{"compound": "magnesium antimonate", "space_group": "P4₂/mnm, #136", "method": "DFT (r2SCAN)", "valence-band hole effective mass within the ab plane [mₑ]": 1.5, "mh* (∥ c) [mₑ]": 1.9}
{"compound": "Cs2PbNp3S8", "space_group": "R3m", "method": "r²SCAN+rVV10", "valence-band hole effective mass within the ab plane [mₑ]": 16}
{"compound": "C₃H₈N₂O₆Zn", "space_group": "P2₁2₁2₁, #19", "method": "r²SCAN+rVV10", "mh* (∥ a) [mₑ]": 4.0, "hole effective mass along the b axis [mₑ]": 4.0, "mh* (∥ c) [mₑ]": 7.7}
{"compound": "hexagonal plutonium trihydride", "space_group": "P6₃/mmc, #194", "method": "DFT (r2SCAN)", "valence-band hole effective mass within the ab plane [mₑ]": 0.99, "mh* (∥ c) [mₑ]": 8.1}
{"compound": "Bi₂MgPd₂Ti", "space_group": "I4̄2d, #122", "method": "DFT (r2SCAN)", "valence-band hole effective mass within the ab plane [mₑ]": 0.82, "mh* (∥ c) [mₑ]": 0.45}
{"compound": "Cs2GeH4", "space_group": "P21/m", "method": "r²SCAN+rVV10", "hole effective mass along the b axis [mₑ]": 5.6, "out-of-plane hole effective mass (⊥ ab) [mₑ]": 12, "mh* (∥ a) [mₑ]": 25}
{"compound": "C17H15BrO3S", "space_group": "P-1", "method": "r²SCAN+rVV10", "hole eff. mass (3° from [11̄0]) [mₑ]": 5.3, "hole eff. mass (16° from [110]) [mₑ]": 13}
{"compound": "CaCs₂F₂H₂", "space_group": "I4/mmm, #139", "method": "DFT (r2SCAN)", "valence-band hole effective mass within the ab plane [mₑ]": 1.1}
{"compound": "Br₈Fe₂KMn", "space_group": "P1, #1", "method": "r²SCAN+U+rVV10", "hole eff. mass (2° from [11̄0]) [mₑ]": 3.5, "hole eff. mass (11° from [110]) [mₑ]": 16, "hole mass 11° off the ab-plane normal [mₑ]": 26}
{"compound": "Br₄Cs₂GaRb", "space_group": "Imma, #74", "method": "r²SCAN+rVV10", "hole effective mass along the b axis [mₑ]": 2.8, "mh* (∥ a) [mₑ]": 2.8, "mh* (∥ c) [mₑ]": 3.2}
{"compound": "AgAlHg₂S₄", "space_group": "I4̄2m, #121", "method": "DFT (r2SCAN)", "valence-band hole effective mass within the ab plane [mₑ]": 1.5, "mh* (∥ c) [mₑ]": 2.8}
{"compound": "AgHfO₇Si₂", "space_group": "C2, #5", "method": "DFT (r2SCAN)", "hole effective mass along [101] [mₑ]": 4.0, "hole effective mass along the b axis [mₑ]": 4.1, "hole eff. mass (20° from [101̄]) [mₑ]": 16}